DFT results

crystal & space group & method & result & expt. \\
\hline
cubic ThCoSb & F$\bar{4}$3m & r2SCAN meta-GGA & ratio of bulk to shear moduli (K/G) 2.28; longitudinal speed of sound 4.31 km/s; transverse acoustic velocity 2.26 km/s; mean sound speed 2.53 km/s; T$_D$ 266 K; κ$_{min}$ 0.61 W/(m K) & - \\
monoclinic Sr$_4$NiAu & C2/c & r2SCAN meta-GGA & mean Sr Bader volume 28.5 Å^3; mean Ni Bader volume 52.5 Å^3; mean Au Bader volume 44.9 Å^3 & - \\
hexagonal Y$_3$RhIrPtZn$_3$ & P$\bar{6}$ & r2SCAN meta-GGA & N(E$_F$) 0.56 per eV per atom & - \\
monoclinic Sr$_5$PtAg & P2$_1$/m & r2SCAN meta-GGA & atomic volume 40.0 A^3/atom & - \\
orthorhombic La$_2$PtCuSn$_4$ & Amm2 & r2SCAN meta-GGA & 400–700 nm absorption cross section per volume of a sphere in water in the small-particle limit 15 μm²/μm³; 700–1350 nm absorption cross section per volume of a sphere in water in the small-particle limit 4.8 μm²/μm³ & - \\
monoclinic Cs$_3$Rb$_2$InBr$_6$ & C2/m & r²SCAN+rVV10 shifted to the HSE06 gap & n(0) 1.72; electronic dielectric constant 2.97; optical constant n at 589 nm 1.77; birefringence Δn at long wavelengths 0.005; birefringence (λ = 589 nm) 0.005; V$_d$ 23 & - \\
pyrargyrite Ag3SbS3 & R3c & HSE06 hybrid DFT & calculated minimum direct band gap 2.13 eV; calculated band gap with SOC 1.44 eV; calculated minimum direct band gap with spin-orbit coupling 2.00 eV & band gap 1.77 eV (single crystal, thermal gap from intrinsic conductivity, conductivity vs temperature) \\
rhombohedral LaGdN$_2$ & R$\bar{3}$m & r²SCAN shifted to the HSE06 gap & calculated optical absorption onset relative to E$_g$ 0.02 eV; photon energy at which the direct absorption coefficient reaches 10 μm⁻¹ 1.08 eV; direct contribution to the absorption coefficient at 589 nm 19 per μm; photovoltaic efficiency limit of a 0.5 μm film from direct optical transitions 29.6 % & - \\
BaAgZnBi2 & I-4m2 & r²SCAN+rVV10 & resistivity–mean free path product along the worst axis 31.6 ×10⁻¹⁶ Ω m² & - \\
In5S8 & F-43m & HSE06 hybrid DFT & calculated band gap E$_g$ 0.00 eV & - \\
cubic Y$_6$Mg$_{23}$ & Fm$\bar{3}$m & r2SCAN meta-GGA & imaginary dielectric function ε$_2$ (interband only) at 3 eV 8.2; imaginary dielectric function ε$_2$ (interband only) at 5 eV 2.6 & - \\
tetragonal Rh$_3$Ir & I4/mmm & r2SCAN meta-GGA & L* 92; color coordinate a* -1; color parameter b* 3; chroma (C*$_{ab}$) 3 & - \\